Simulation summary

Hf2ZrFe9 (space group R-3m), titanium at the zirconium position, substitution level 1/4 by r2SCAN meta-GGA (remark: doubtful) => density of states N(E) averaged over approximately EF ± 0.4 eV 0.508 states/eV per atom, degree of spin polarisation around EF -20.09 %, M_tot per cell 72.24 μ_B, largest local magnetic moment (spin contribution) 2.655 μ_B
SrGe2As2, neutral As vacancy in a sheet, 35-atom cell by r2SCAN meta-GGA => thickness t measured between outermost atomic centres 6.758 angstrom, mean outward NN displacement Δr around the defect -0.566 angstrom, max. displacement of host atoms 0.594 angstrom
Ba2Au3 (space group R-3m), (10-11)-oriented surface, 12.2 Å thick layer by r2SCAN meta-GGA => average nearest-neighbor distance ⟨dNN⟩ 3.096 angstrom, film thickness (nucleus to nucleus) 11.06 angstrom, minimum nearest-neighbour distance 2.769 angstrom
YZnSn (space group P63/mmc), Cd substituting for Sn, 1 in 12 by DFT (PBEsol) (remark: doubtful) => substitution energy E_sub 1.0 eV
Ba3HfSn2O9 (space group P-3m1) by SevenNet-0+D3(BJ) (machine-learned potential) => Hill-averaged shear modulus GH 88.50 GPa, E_Hill 221.4 GPa, elastic constant C11 264.9 GPa, elastic constant C12 88.78 GPa, elastic constant C13 90.56 GPa, elastic constant C33 263.7 GPa
NaTlSbCl6 (space group P312), neutral interstitial thallium, 27-atom simulation cell by r2SCAN meta-GGA => max. displacement of host atoms 0.428 angstrom
Zr3Ti3CoSe2 (space group P-62m), chlorine at the selenium position, with 8.33% chlorine by HSE06 hybrid DFT => density of states N(E) averaged over approximately EF ± 0.4 eV 0.485 states/eV per atom
CdZn4S2Te3 (space group Cm), (010) surface, 4.2 Å film by r2SCAN meta-GGA => ionization potential 5.9 eV
Cu4Zn3Al2 (space group P-3m1), (10-10)-oriented surface, 10.8 Å thick layer by PET-OMat-S (machine-learned potential) => surface energy per unit area 1.1 J/m²
stannite Cu2HgGeS4 (space group I-42m), tin at the mercury position, substitution level 1/4 by CAM-B3LYP => calculated largest Eg near the Fermi energy 2.852 eV, calculated electronic gap between occupied and empty levels 2.852 eV [measured: undoped Cu2HgGeS4 (high-temperature orthorhombic, Pmn21): band gap 1.6 eV]
Ca2InGaPN (space group Imm2) by r2SCAN meta-GGA => theoretical density 4.053 g/cm3, average nearest-neighbor distance ⟨dNN⟩ 2.292 angstrom, unit cell dimension a 5.506 angstrom, length of lattice vector b 5.570 angstrom, c 16.55 angstrom, average nearest-neighbor distance for nitrogen atoms 1.951 angstrom
MnRh6Pt (space group Pmmm) by r2SCAN meta-GGA => density of states N(E) averaged over approximately EF ± 0.4 eV 1.278 states/eV per atom, largest local magnetic moment (spin contribution) 3.803 μ_B
CuBSSe (space group I212121), aluminum at the boron position, substitution level 1/10 by r²SCAN+rVV10 => calculated largest Eg near the Fermi energy 1.842 eV, calculated electronic gap between occupied and empty levels 1.842 eV
Zn3Hg4STe6 (space group Cm) by r2SCAN meta-GGA (remark: doubtful: the gap is so narrow that the bands may be inverted) => directionally averaged hole effective mass (harmonic mean) 0.068 m0
RaThN2 (space group P63/mmc), neutral radium vacancy, 32-atom simulation cell by HSE06 hybrid DFT => calculated largest Eg near the Fermi energy 1.011 eV, calculated electronic gap between occupied and empty levels 0.000 eV, M_tot per cell 2 μ_B, largest local magnetic moment (spin contribution) 0.133 μ_B
Rh4ZnGe2 (space group P4/mmm), lithium at the zinc position, substitution level 1/4 by HSE06 hybrid DFT => density of states N(E) averaged over approximately EF ± 0.4 eV 0.288 states/eV per atom
Gd3Cu3Sb4 (space group I-43d), neutral Cu vacancy, 40-atom cell by r²SCAN50 (remark: doubtful: the k-mesh, or the interpolation on it, may be too coarse) => M_tot per cell 85 μ_B
HfMoO5 (space group C2/c) by HSE06 hybrid DFT (remark: doubtful: it relaxed to a cell whose proportions differ from the given one's by over 8%) => calculated band gap Eg 3.7 eV
Rb2PdH2 (space group I4/mmm) by DFT-LDA => directionally averaged hole effective mass (harmonic mean) 1.976 m0
MoPt3Ni3 (space group P63/m), (0001)-oriented surface, 4.3 Å thick layer by r2SCAN meta-GGA => work function Φ 5.2 eV
Ag4Cu (space group P4/mmm), (110)-oriented surface, 8.1 Å thick layer by DFT-LDA => work function Φ 4.8 eV
ordered Sr2SnSb0.5P1.5 (space group Cm) by r2SCAN meta-GGA => cell volume per atom 29 Å³/atom
Cd4HgSe2Te3 (space group R3m), (010) surface, 6.7 Å film by HSE06 hybrid DFT => ionization potential 5.8 eV
Ta4Nb5 (space group P-3m1) by r2SCAN meta-GGA => cell volume per atom 18 Å³/atom